{"compound": "Ga3Al3P4As2", "space_group": "Pm", "system": "Se substituting for As (next to 1 Al and 3 Ga), 1 in 4", "method": "r²SCAN", "lattice parameter along the a axis [Å]": 6.818, "b [Å]": 3.935, "c-axis length [Å]": 9.523, "⟨d_NN⟩ (dopant site, 4-fold coordination) [Å]": 2.539, "per-atom volume change ΔV/V_0 [%]": 0.508}
{"compound": "IrSbAs (100)", "space_group": "P2_1/c", "system": "d_slab = 11.6 Å", "method": "r²SCAN", "E_vac − E_CBM [eV]": 4.86}
{"compound": "CaPbBa2Se3S", "space_group": "P1", "method": "r²SCAN", "ΔH_f [eV atom⁻¹]": -1.92}
{"compound": "Ga4PtIr3", "space_group": "P4/mmm", "method": "HSE", "remark": "doubtful: it includes the strain energy of another functional's geometry", "ΔH_f [eV atom⁻¹]": -0.60}
{"compound": "Ti2PbSrO6", "space_group": "P-1", "system": "neutral titanium vacancy (site 1 of 2), 40-atom simulation cell", "method": "r²SCAN", "mean radial displacement of the defect's first coordination shell (positive outward) [Å]": 0.544, "displacement d_max of the most displaced host atom [Å]": 2.645}
{"compound": "Sn3PbSe2Te2", "space_group": "Imm2", "method": "GGA-PBEsol", "volume per atom [Å3/atom]": 29.2}
{"compound": "Cd2Zn3S3Se2", "space_group": "Cm", "system": "neutral Cd-on-Zn antisite (site 1 of 3), 30-atom cell, from the pure elements", "method": "PET-MAD-S 1.6 (machine-learned potential)", "formation energy E_f [eV]": 0.16}
{"compound": "Co2Ni2InSb", "space_group": "P-6m2", "system": "neutral Ni vacancy (next to 6 Co, 3 In and 2 Sb), 36-atom cell, from the pure elements", "method": "PET-OMat-S (machine-learned potential)", "remark": "not the ground state", "formation energy E_f [eV]": -0.45}
{"compound": "Pd2B", "space_group": "Pnnm", "system": "molybdenum atom occupying a palladium lattice site, substitution level 1/16", "method": "HSE", "density of states N(E) averaged over approximately E_F ± 0.4 eV [states/eV per atom]": 0.260}
{"compound": "3C-AlN", "system": "zirconium atom occupying an aluminum lattice site, substitution level 1/27", "method": "optB88-vdW", "remark": "doubtful", "total magnetization of the cell [μ_B]": 0.330, "largest local magnetic moment (spin contribution) [μ_B]": 0.040}
{"compound": "BaZrPd2Sb2", "space_group": "P-3m1", "method": "PET-OMAD-S (machine-learned potential)", "Hill shear modulus [GPa]": 34.53, "Young's modulus (Voigt–Reuss–Hill average) [GPa]": 89.68, "elastic stiffness c11 [GPa]": 154.3, "elastic stiffness c12 [GPa]": 70.92, "elastic stiffness c13 [GPa]": 42.12, "elastic stiffness c33 [GPa]": 87.65}
{"compound": "Mg3BN3", "space_group": "P4/mmm", "system": "indium atom occupying a boron lattice site, substitution level 1/8", "method": "r2SCAN+rVV10", "substitutional energy [eV]": 5.26}
{"compound": "gamma AlTi", "system": "ruthenium atom occupying a titanium lattice site, x_Ru = 25%", "method": "PBEsol+DMFT", "maximum dynamically screened moment of a d shell in the paramagnetic state [μ_B]": 0.259, "max. instantaneous d moment [μ_B]": 1.643}
{"compound": "GaAlZn2Mg12", "space_group": "P4/mmm", "method": "GGA-PBEsol", "volume per atom [Å3/atom]": 20.0}
{"compound": "Lu2BiO2", "space_group": "I4/mmm", "system": "(101) surface, 7.2 Å film", "method": "MACE-MPA-0 (machine-learned potential)", "E_surf [J/m2]": 0.71}
{"compound": "CoCrV2", "space_group": "P4/mmm", "method": "r²SCAN", "remark": "doubtful", "density of states N(E) averaged over approximately E_F ± 0.2 eV [states/eV per atom]": 0.810, "average Fermi velocity [10⁵ m/s]": 2.454, "degree of spin polarisation around E_F [%]": 76.65, "largest local magnetic moment (spin contribution) [μ_B]": 1.257}
{"compound": "D022 Pd3V (100)", "space_group": "I4/mmm", "system": "d_slab = 3.8 Å", "method": "PBEsol+SOC", "remark": "not the ground state", "electron work function [eV]": 4.97}
{"compound": "VTi7C2N6", "space_group": "P1", "method": "LDA", "density of states N(E) averaged over approximately E_F ± 0.4 eV [states/eV per atom]": 0.408}
{"compound": "Ta5TiFe2", "space_group": "P-4m2", "method": "r2SCAN+rVV10", "volume per atom [Å3/atom]": 15.7}
{"compound": "Ga4CuNi", "space_group": "Fmmm", "method": "r²SCAN", "remark": "doubtful: the k-mesh, or the interpolation on it, may be too coarse", "lattice parameter along the a axis [Å]": 8.327, "b [Å]": 8.396, "c-axis length [Å]": 10.02}
{"compound": "D019 InTi3", "space_group": "P6_3/mmc", "system": "sodium atom occupying a titanium lattice site, substitution level 1/18", "method": "HSE", "substitutional energy [eV]": 2.13}
{"compound": "Sr4Ga3Ge", "space_group": "Pmm2", "system": "neutral Ga-on-Ge antisite, 32-atom cell", "method": "r²SCAN", "displacement d_max of the most displaced host atom [Å]": 0.046}
{"compound": "LuPO4 (001)", "space_group": "I4_1/a", "system": "d_slab = 8.2 Å", "method": "SevenNet-0+D3(BJ) (machine-learned potential)", "E_surf [J/m2]": 1.01}
{"compound": "Ta2Se3 (110)", "space_group": "P2_1/m", "system": "d_slab = 5.9 Å", "method": "r2SCAN+SOC", "E_vac − E_CBM [eV]": 4.29}
{"compound": "ZrTaCo4", "space_group": "F-43m", "method": "GGA-PBEsol", "lattice parameter along the a axis [Å]": 6.722, "ρ [g/cm3]": 11.11, "mean distance to the closest neighbouring atom [Å]": 2.510, "average nearest-neighbor distance around Co (CN = 6) [Å]": 2.376}
{"compound": "AlFe3Ge (10-11)", "space_group": "R-3m", "system": "d_slab = 12.6 Å", "method": "HSE", "remark": "doubtful", "electron work function [eV]": 4.34}
{"compound": "NbZr4C5", "space_group": "I4/mmm", "method": "GGA-PBEsol", "density of states N(E) averaged over approximately E_F ± 0.4 eV [states/eV per atom]": 0.231, "Hill shear modulus [GPa]": 184.5, "Young's modulus (Voigt–Reuss–Hill average) [GPa]": 444.8, "elastic stiffness c11 [GPa]": 485.8, "elastic stiffness c12 [GPa]": 158.1, "elastic stiffness c13 [GPa]": 107.8}
{"compound": "GaSi2P", "space_group": "I-42d", "method": "r²SCAN", "elastic stiffness c44 [GPa]": 75.38, "ν_VRH": 0.208, "theoretical Vickers hardness (H_v, empirical model) [GPa]": 9.398, "longitudinal acoustic velocity (polycrystalline average) [km s⁻¹]": 7.199, "v_t (polycrystal) [km s⁻¹]": 4.369, "Debye temperature from elastic wave velocities [K]": 529.8}
{"compound": "L12 PtNi3", "space_group": "Pm-3m", "system": "(111) surface, 8.3 Å film", "method": "GGA-PBEsol", "density of states N(E) averaged over approximately E_F ± 0.2 eV [states/eV per atom]": 1.706, "degree of spin polarisation around E_F [%]": -69.29, "largest local magnetic moment (spin contribution) [μ_B]": 0.718, "magnetocrystalline anisotropy energy (MAE, easy axis positive) [meV per atom]": 0.048, "magnetocrystalline anisotropy energy per unit film area (positive for an easy axis) [mJ/m²]": 0.545, "orbital moment of the most magnetic element [μ_B]": 0.032}
{"compound": "Ag5SF4", "space_group": "I4/m", "method": "vdW-DF-cx", "remark": "doubtful: it includes the strain energy of another functional's geometry", "ΔH_f [eV atom⁻¹]": -0.90}
{"compound": "La4N2O3", "space_group": "C2/m", "method": "GGA-PBEsol", "hole effective mass (harmonic mean over directions) [m_e]": 1.286, "Hill shear modulus [GPa]": 37.20, "Young's modulus (Voigt–Reuss–Hill average) [GPa]": 98.44, "ν_VRH": 0.323, "longitudinal acoustic velocity (polycrystalline average) [km s⁻¹]": 4.793}
{"compound": "Zr5P2S4", "space_group": "R-3m", "system": "arsenic atom occupying a phosphorus lattice site, substitution level 1/6", "method": "r2SCAN+D3(BJ)", "substitutional energy [eV]": 0.72}